Simulation summary

wurtzite GaN, lithium interstitial next to gallium-site boron, Cs geometry, charge q = +1
functional: PBEsol at r2SCAN's lattice
bond length Li-N (the shortest at the defect): 1.873 Å
bond length B-N (the shortest at the defect): 1.588 Å